First-principles data

When Cs$_2$H$_4$LiNaO$_4$ in Cm is calculated with DFT-r2SCAN (remark: doubtful: it includes the strain energy of another functional's geometry), the excess enthalpy over a mechanical mixture of Pm CsNaH$_2$O$_2$ and Pm CsLiH$_2$O$_2$ is -2.297 meV per atom.